Computed values

When a single Ti adatom at an A step (with a square microfacet) of Ni(111) is calculated with RPBE, the nearest-neighbour distance to Ni at the foot of the step is 2.32 Å, the adatom Bader charge at the step's foot is 1.15 e and the Hirshfeld spin moment, absolute value, at the step's foot is 0.47 μB.